trigonal SnPt3K2Se6 (P-3m1) was studied in HSE06, where its calculated minimum direct band gap equals 2.05 eV and its calculated E_gap with SO coupling equals 2.00 eV.